ωB97X-D3(BJ) predicts that the exchange reaction RhF6(g) + GeH4(g) → RhHF5(g) + GeH3F(g) has an interatomic distance R(Ge-F) of the newly created bond in the second product of 1.75 Å, a Mayer bond order of the new Ge-F bond in the second product of 0.92 and a Hirshfeld charge of the germanium atom in the second product of 0.41 e.